DFT results

Calculations on tetragonal Nb3Si with DFT-r2SCAN yield a mean Bader basin volume (Nb) of 16.6 Å³ and a mean Bader basin volume (Si) of 18.3 Å³. With DFT-r2SCAN, we obtain for Ni9IrGa2 (space group P4/mmm) a mean Bader basin volume (Ni) of 10.8 Å³, a mean Bader basin volume (Ir) of 15.9 Å³ and a mean Bader basin volume (Ga) of 11.1 Å³. With DFT-r2SCAN, we obtain for Sr3Ca4Sn3N2 (space group Cmmm) a mean Bader basin volume (Sr) of 20.1 Å³, a mean Bader basin volume (Ca) of 15.5 Å³, a mean Bader basin volume (Sn) of 50.0 Å³ and a mean Bader basin volume (N) of 20.7 Å³. With r2SCAN+rVV10, we obtain for NaTlPaCl6 (space group P-31c) a mean Bader basin volume (Na) of 9.1 Å³, a mean Bader basin volume (Tl) of 32.7 Å³, a mean Bader basin volume (Pa) of 19.7 Å³ and a mean Bader basin volume (Cl) of 35.8 Å³. With r2SCAN+rVV10, we obtain for KGdCl4 (space group P-1) a mean Bader basin volume (K) of 20.8 Å³, a mean Bader basin volume (Gd) of 16.2 Å³ and a mean Bader basin volume (Cl) of 31.7 Å³. With r2SCAN+rVV10, we obtain for C3H11N6O3PS2 (space group P-1) a mean Bader basin volume (C) of 3.9 Å³, a mean Bader basin volume (H) of 2.8 Å³, a mean Bader basin volume (P) of 6.9 Å³, a mean Bader basin volume (O) of 16.6 Å³, a mean Bader basin volume (N) of 15.4 Å³ and a mean Bader basin volume (S) of 35.2 Å³. Calculations on YPtGa6 (space group P4/mmm) with DFT-r2SCAN yield a mean Bader basin volume (Y) of 17.5 Å³, a mean Bader basin volume (Pt) of 23.1 Å³ and a mean Bader basin volume (Ga) of 17.7 Å³. Calculations on La3Pt2In3 (space group P-62m) with DFT-r2SCAN yield a mean Bader basin volume (La) of 22.3 Å³, a mean Bader basin volume (Pt) of 28.1 Å³ and a mean Bader basin volume (In) of 29.5 Å³. Calculations on CaHfGeO5 (space group C2/c) with DFT-r2SCAN yield a mean Bader basin volume (Ca) of 12.7 Å³, a mean Bader basin volume (Hf) of 9.8 Å³, a mean Bader basin volume (Ge) of 7.8 Å³ and a mean Bader basin volume (O) of 15.2 Å³. With DFT-r2SCAN, we obtain for LaAu3In (space group Cmcm) a mean Bader basin volume (La) of 21.7 Å³, a mean Bader basin volume (Au) of 25.1 Å³ and a mean Bader basin volume (In) of 19.1 Å³. Calculations on Ba2AuAs3 (space group Fmmm) with r2SCAN+rVV10 yield a mean Bader basin volume (Ba) of 27.1 Å³, a mean Bader basin volume (Au) of 28.0 Å³ and a mean Bader basin volume (As) of 28.6 Å³. Calculations on CaAg2Al (space group Pnma) with DFT-r2SCAN yield a mean Bader basin volume (Ca) of 14.6 Å³, a mean Bader basin volume (Ag) of 27.6 Å³ and a mean Bader basin volume (Al) of 14.3 Å³.